Q: What does r2SCAN+rVV10 give for the reaction Hf-O + CH3OH → Hf-OCH3 + H-O of one molecule with one Hf-O bond in HfSiO₄ with an amorphous structure (after reaction at a representative 2.11 Å Hf–O bond, attacked Hf with 6 O neighbours, leaving O with 1 Si and 2 Hf at 92°, 135° to the bond) (remark: a learned potential made the glass; other bonds change too; the attacked bond doesn't fully break)?
A: The Bader charge of the attacked Hf is 2.66 e, the Bader charge of the leaving O is -1.44 e, the Bader charge of the molecule's O is -1.26 e and the Bader charge of the transferred H is 0.64 e.